{"formula": "tetragonal BaMnFeP2", "sg": "I-4m2", "xc": "PBEsol+SOC", "remark": "doubtful", "largest orbital moment magnitude on any atom [μ_B]": 0.044}
{"formula": "orthorhombic Sc2Co2MnFeGe4", "sg": "C222", "xc": "PBEsol+SOC", "remark": "not the ground state", "largest orbital moment magnitude on any atom [μ_B]": 0.106}
{"formula": "cubic TiNbF6", "sg": "Fm-3m", "xc": "PBEsol+SOC", "largest orbital moment magnitude on any atom [μ_B]": 0.036}